Computed values

formula & space group & functional & remark & magnetic moment [μB/atom] \\
\hline
Re$_{3}$N & P-6m2, hexagonal & r2SCAN meta-GGA & - & 0.0 \\
LiPt$_{2}$Cu & R-3m, rhombohedral & r2SCAN meta-GGA & - & 0.0 \\
ThNb$_{2}$Si$_{2}$C & P4/mmm, tetragonal & DFT (PBE) & - & 0.0 \\
SrMg$_{2}$As$_{2}$ & P-3m1, trigonal & r2SCAN meta-GGA & - & 0.0 \\
Tb$_{2}$MgPd & Fm-3m, cubic & r2SCAN meta-GGA & 4f moments left out & 0.0 \\
Ca$_{3}$Au$_{5}$ & P-62m, hexagonal & DFT (PBE) & - & 0.0 \\
brucite (Mg(OH)$_{2}$) & - & HSE06+D3 & - & 0.0 \\
Ca$_{2}$CdP$_{2}$ & Cmc2$_{1}$, orthorhombic & HSE06 hybrid DFT & - & 0.0 \\
NaAcTi$_{2}$O$_{6}$ & Amm2, orthorhombic & r2SCAN meta-GGA & - & 0.0 \\
Mo$_{3}$Re & R-3m, rhombohedral & r2SCAN meta-GGA & - & 0.0 \\
SrRh6SiSb3 & P-6m2 & r2SCAN meta-GGA & - & 0.0 \\
Na$_{3}$PO$_{2}$S$_{2}$ & Fmm2, orthorhombic & r²SCAN+rVV10 & - & 0.0 \\
LaMgSiAs & P-3m1 & DFT (PBEsol) & - & 0.0 \\
RhHg$_{2}$ & P4/mmm, tetragonal & r²SCAN+rVV10 & - & 0.0 \\
KNaNiO$_{3}$ & Cmcm, orthorhombic & r²SCAN+U & - & 0.0 \\
Ba$_{2}$Rh$_{3}$Ir & R-3m, rhombohedral & r²SCAN+rVV10 & - & 0.2 \\
CsAgZnS$_{2}$ & Cmme, orthorhombic & r²SCAN+rVV10 & - & 0.0 \\
K$_{2}$TeBr$_{2}$Cl$_{4}$ & I4/m, tetragonal & r²SCAN+rVV10 & - & 0.0 \\
ThPa$_{4}$Co$_{5}$Sn$_{5}$ & I-4, tetragonal & r2SCAN meta-GGA & - & 0.0 \\
Rb$_{3}$Au$_{3}$P$_{2}$ & R-3m, rhombohedral & DFT (PBEsol) & - & 0.0 \\
SnS & P2$_{1}$3, cubic & r2SCAN meta-GGA & - & 0.0 \\
BP & R3m, rhombohedral & r2SCAN meta-GGA & - & 0.0 \\
WTeO5 & P2/c & r²SCAN+rVV10 & - & 0.0 \\
PbGe$_{2}$Se$_{3}$ & Cc, monoclinic & r²SCAN+rVV10 & - & 0.0 \\
SrLa$_{2}$S$_{2}$F$_{4}$ & I4/mmm, tetragonal & r2SCAN meta-GGA & - & 0.0 \\
WNi3Si4 & R3 & r2SCAN meta-GGA & - & 0.0 \\
Hf2InN & P63/mmc & r²SCAN+rVV10 & - & 0.0 \\
Li$_{2}$GeF$_{6}$ & P4$_{2}$/mnm, tetragonal & r2SCAN meta-GGA & - & 0.0 \\
TlBiS$_{2}$ & R3m, rhombohedral & r2SCAN meta-GGA & - & 0.0 \\
Ni$_{2}$RhCdN & P4/mmm, tetragonal & r2SCAN meta-GGA & - & 0.0 \\
Sn$_{2}$Ge$_{3}$O$_{8}$ & R-3m, rhombohedral & r2SCAN meta-GGA & - & 0.0 \\
Zn$_{2}$P$_{2}$Se$_{6}$ & R-3, rhombohedral & vdW-DF3-opt2 & - & 0.0 \\